First-principles data

Compound & Symmetry & Theory & avg. Im ε_inter for λ from 800 to 2500 nm \\
\hline
BaPdSn2Zn & #119 & r2SCAN & 16 \\
PtRhRu & #59 & r2SCAN & 112 \\
BaLaN2Rh2 & #115 & r2SCAN & 12 \\
Ag3Au2Pd & #191 & r2SCAN & 23 \\